harmonic transition-state theory on RPBE//rev-vdW-DF2 run on Al(N(CH₃)₂)2 + NiCl₂ → Al(N(CH₃)₂)2Cl + NiCl (all species adsorbed, NiAl(110), Al/Ni termination) finished: log10 of the backward rate constant in s⁻¹ (300 °C, per site at unit coverages) = 9.7